DFT results

r2SCAN+rVV10 gives the (110) surface of HfHg (space group P4/mmm) a work function of 4.2 eV.